According to HSE06@PBE, GeSiN2O in #9 has a calculated band gap of 5.42 eV.

According to PBEsol, the (101) surface of RbAu4In2 in I4/mcm (9.1 Å film) has a calculated band gap of 0.00 eV.

At the PBEsol level, AgGaTe2 in I-42d shows a calculated band gap of 0.28 eV. In the lab, it shows a band gap of 1.32 eV (chalcopyrite, direct).

According to r²SCAN+SOC, a (0001)-oriented film of TaSi2 (tantalum disilicide) (about 11 Å thick, with niobium in place of the outermost tantalum) has a calculated band gap of 0.00 eV.

At the LDA level, the zinc-blende SiGe(1 1 0) surface in #216 (hydrogen-terminated film, 9.9 Å thick) shows a calculated band gap of 1.05 eV. As measured, Si0.5Ge0.5 (alloy, amorphous) has an optical gap of 1.43 eV (film, hydrogenated a-Si,Ge:H, about 50 at.% Ge, magnetron sputtered, Tauc plot).

According to r²SCAN, the (11-20) surface of RuPt in P-6m2 (6.8 Å film) has a calculated band gap of 0.00 eV.

According to PBEsol, a (010)-oriented film of CaSrH4 (thickness: approx. 14 Å, indexing: ordered cell) has a calculated band gap of 2.77 eV.

According to PW91, Cu3Ni2 in #12 has a calculated band gap of 0.00 eV.